bare Cu(100), band of the Mo-O stretch of O bonded to two Cu and Mo (one mode per cell) at the reacting site after the step MoO2Cl2 → MoO2Cl* + Cl*, 1.0 nm² cell by rev-vdW-DF2 (remark: such values missed their lab check in r2SCAN+rVV10; the product may have lower forms) -> harmonic frequency ω 732 cm⁻¹
wurtzite AlN in P63mc, O on N's site next to Si on Al's site, charge -1, spin 1/2, about Cs symmetry, nucleus: Al with 4 N at 1.88 to 1.90 Å, 3.26 Å from the atom with the most spin, mean of 2 alike by DFT-HSE06 (remark: the isotropic part lacks core polarization) -> ²⁷Al principal hyperfine constant Aii (smallest in magnitude) 22.3 MHz, intermediate-magnitude principal value of the ²⁷Al hyperfine tensor 22.6 MHz, largest-magnitude principal component of A(²⁷Al) 27.5 MHz